Computed values

Formula; Space group; Method; Rigidity modulus [GPa]; Young's modulus of elasticity [GPa]; Poisson's ratio ν; Crystallographic density D_x [g/cc]; Bulk modulus −V(∂P/∂V) [GPa]; Elastic anisotropy index Aᵁ
Ag2 Bi2 La1; Cmcm; r²SCAN+rVV10; 30.0; 78.1; 0.30; 9.93; 64.5; 0.30